Calculations on strontium peroxide [I4/mmm, tetragonal] with the Bethe-Salpeter equation (on r²SCAN's bands) yield a Bethe-Salpeter binding energy E_b of the first singlet exciton of 1.812 eV, a splitting between the lowest singlet and the lowest bright exciton of 0.000 meV, an E(first non-dark singlet) − E(S_1) of 0.000 meV, a total oscillator strength of the first bright excitonic transition of 0.12 per nm³, a polarization-maximized oscillator strength of the lowest bright excitonic transition of 0.2 per nm³ and a singlet–triplet energy gap ΔE_ST of 1106.9 meV. With Boltzmann equation in r²SCAN+rVV10, we obtain for DySCl [Pmmn, orthorhombic] (temperature: 300) a r2SCAN BTE lattice thermal conductivity at room temperature, averaged over x, y and z of 4.66 W m-1 K-1, a minimum principal component of κ_ph(300 K) from the BTE at the r²SCAN level of 0.81 W m-1 K-1, a lattice thermal conductivity anisotropy κ_max/κ_min at room temperature (dispersion-corrected r2SCAN) of 8.5, a mode-averaged phonon linewidth normalized by frequency at room temperature in r2SCAN with van der Waals corrections of 1.7 % and a coherence fraction κ_C/(κ_P + κ_C) at room temperature from r2SCAN BTE calculations of 2 %. With r2SCAN meta-GGA, we obtain for Y2NiO2 [I4/mmm, tetragonal] a light transmittance τ_v of a layer of thickness 200 nm under daylight illumination of 0.0 %. With r²SCAN+rVV10, we obtain for LuPbBi [P4/nmm, tetragonal] a largest principal plasma frequency of 5.56 eV and a plasma frequency spread Δω_p (max − min) of 1.70 eV. With DFT (PBEsol), we obtain for Mg2PdAg [Fm-3m] a ΔH_f of -0.47 eV/atom. With r²SCAN, from the optical spectrum, we obtain for Nb7Mo2Pd [R-3m, rhombohedral] (wavelength: 633, thickness: 10) a conduction-electron plasma energy of 4.48 eV. With r²SCAN+rVV10, we obtain for Pb2SnIF5 [Cm, monoclinic] a static dielectric constant of 37.6. Calculations on YRu3Si2 [P6/mmm] with r2SCAN meta-GGA yield a ΔH_f of -0.70 eV/atom. Calculations on LiNiO2 [P21/c] with r2SCAN meta-GGA (remark: the magnetic order is undecided) yield a net magnetic moment μ of 0.00 μB/atom. Calculations on Cs2CaZn2Te4 [Ibam] with r2SCAN meta-GGA yield a ΔH_f of -1.10 eV/atom. Calculations on La3BN3F3 [P63/m] with r2SCAN meta-GGA yield a cell volume per atom of 15.0 Å³/atom. Calculations on W4P4Se5S6 [P3] with r²SCAN+rVV10 with independent particles and HSE06's gap, at 589 nm yield an optical birefringence at λ = 589 nm (provided ħω is below the direct bandgap) of 0.696 and a sub-direct-gap refractive index n(589 nm) of 3.33. With r2SCAN meta-GGA, we obtain for CuZnP [P6_3mc, hexagonal] a calculated density of 5.55 g/cm³, an E_compound − E_competing phases of 24 meV/atom, an atomisation energy per atom of 3.10 eV/atom and a DOS(E_F) of 0.08 per eV per atom. With r²SCAN+rVV10, we obtain for Sr2CaSi3P6 [I-42d] a ΔH_f of -0.82 eV/atom. Calculations on LaPtSb [P6_3mc, hexagonal] with isotropic Eliashberg theory in r²SCAN yield an isotropic Eliashberg T_c (r2SCAN) of 0.0 K. Experimentally, PtO (P42/mmc) has a density of 14.1 g/cm³ (tetragonal, 298 K). With r2SCAN meta-GGA, we obtain for platinum(II) oxide [P4_2/mmc, tetragonal] a calculated density of 13.61 g/cm³, an atomisation energy per atom of 4.66 eV/atom and a DOS(E_F) of 0.123 per eV per atom.